Computed values

Task: estimate the r2SCAN+rVV10 result for Al₂O₃ (amorphous, initially bare) after HF adsorption to a surface coverage of 2.7 per square nanometer (in-plane supercell area: 1.11 nm2) (remark: a rebuilt layer, which a real surface needn't reach; from a provisional projection; one patch of a glass that a learned potential made).
Answer: mean H-O ICOHP (added H bonded to 1 O) -9.28 eV and mean H-O bond order ICOBI (added H bonded to 1 O) 0.79

Q: What does r2SCAN+rVV10 give for amorphous HfO₂ with an initial OH density of 6.7 × 10¹⁴ cm⁻², after adsorbing 5.0 × 10¹⁴ HF cm⁻² (in-plane supercell area: 1.20 nm2) (remark: a rebuilt layer, which a real surface needn't reach; from a provisional projection; one patch of a glass that a learned potential made)?
A: The mean H-O ICOHP (added H bonded to 1 O) is -9.19 eV and the mean H-O bond order ICOBI (added H bonded to 1 O) is 0.73.

Q: What does r2SCAN+rVV10 give for the (101̄0) surface of wurtzite ZnO with 8.9 HBr per nm² adsorbed on the bare surface (in-plane supercell area: 1.34 nm2) (remark: a rebuilt layer, which a real surface needn't reach; from a provisional projection)?
A: The mean H-O ICOHP (added H bonded to 1 O) is -9.18 eV and the mean H-O bond order ICOBI (added H bonded to 1 O) is 0.74.

Task: estimate the r2SCAN+rVV10 result for initially bare amorphous InGaZnO4, after adsorbing 7.7 HF per nm² (1.16 nm² cell) (remark: a rebuilt layer, which a real surface needn't reach; from a provisional projection; one patch of a glass that a learned potential made).
Answer: mean H-O ICOHP (added H bonded to 1 O) -9.24 eV and mean H-O bond order ICOBI (added H bonded to 1 O) 0.76

Q: What does r2SCAN+rVV10 give for (111)-oriented bixbyite In₂O₃ hydroxylated to 3.4 bridging OH per nm² and then covered with 1.1 adsorbed HCl per nm² (in-plane supercell area: 1.78 nm2) (remark: a rebuilt layer, which a real surface needn't reach; from a provisional projection)?
A: The mean H-O ICOHP (added H bonded to 1 O) is -9.02 eV and the mean H-O bond order ICOBI (added H bonded to 1 O) is 0.75.

Task: estimate the r2SCAN+rVV10 result for initially bare (110)-oriented rutile TiO₂ after a surface uptake of 0.9 × 10¹⁴ HF/cm² (in-plane supercell area: 1.15 nm2) (remark: from a provisional projection; sensitive to the slab's thickness).
Answer: mean H-O ICOHP (added H bonded to 1 O) -9.38 eV and mean H-O bond order ICOBI (added H bonded to 1 O) 0.78

Q: What does r2SCAN+rVV10 give for α-cristobalite SiO₂(101) with 4.9 Q3 silanols per nm² before adsorption, after taking up 1.2 HF per nm² (in-plane supercell area: 1.63 nm2) (remark: from a provisional projection)?
A: The mean H-O ICOHP (added H bonded to 1 O) is -9.36 eV and the mean H-O bond order ICOBI (added H bonded to 1 O) is 0.77.

Task: estimate the r2SCAN+rVV10 result for a rearranged model of OH-containing a-Ta₂O₅ with HF adsorbed at an areal density of 1.6 nm⁻² (in-plane supercell area: 1.27 nm2) (remark: from a provisional projection; one patch of a glass that a learned potential made).
Answer: mean H-O ICOHP (added H bonded to 1 O) -9.31 eV and mean H-O bond order ICOBI (added H bonded to 1 O) 0.75